DFT results

SnGeSi4N8 [Pm] (+3% biaxial strain in the (001) plane) was studied in DFT (PBE), where its electron effective mass m* equals 0.37 mₑ.

Within DFT (PBEsol), tetragonal BNbO<sub>4</sub> [I4<sub>1</sub>/amd, no. 141] (+1.5% shear strain between [110] and [001]) is found to have an electron effective mass m* of 5.49 mₑ.

Si2O3H2 [R-3] (-1.2% uniaxial strain along [0001]) was studied in r²SCAN+D3(BJ), where its electron effective mass m* equals 1.18 mₑ.

trigonal GaAl<sub>2</sub>P<sub>3</sub> [P3m1, no. 156] (-2.4% biaxial strain in the (0001) plane) was studied in DFT (r2SCAN), where its electron effective mass m* equals 0.33 mₑ.

rock-salt magnesia (at 4.5 GPa) was studied in DFT (PBE), where its electron effective mass m* equals 0.35 mₑ.

monoclinic YSc<sub>2</sub>In<sub>2</sub>N<sub>5</sub> [Cm, no. 8] (+2% biaxial strain in the (001) plane, other dimensions held) was studied in r²SCAN+rVV10, where its electron effective mass m* equals 0.49 mₑ.

trigonal GaB<sub>2</sub>N<sub>2</sub>P [P3m1, no. 156] (at 15 GPa) was studied in PW91, where its electron effective mass m* equals 0.40 mₑ.

Within r²SCAN+rVV10, Sn2SSe [Pmn21] is found to have an electron effective mass m* of 0.24 mₑ.

Within DFT (PBEsol), orthorhombic Ti<sub>2</sub>N<sub>2</sub>Se [Cmc2<sub>1</sub>, no. 36] is found to have an electron effective mass m* of 0.89 mₑ.

Within mBJ, orthorhombic CaPbHf<sub>2</sub>O<sub>6</sub> [Amm2, no. 38] (remark: doubtful) is found to have an electron effective mass m* of 1.37 mₑ.

Within DFT (PBEsol), trigonal MnZn<sub>4</sub>S<sub>5</sub> [P3m1, no. 156] (-0.8% biaxial strain in the (11-20) plane) is found to have an electron effective mass m* of 2.61 mₑ.

tetragonal NaAgO [I4/mmm, no. 139] was studied in DFT (r2SCAN), where its electron effective mass m* equals 0.57 mₑ.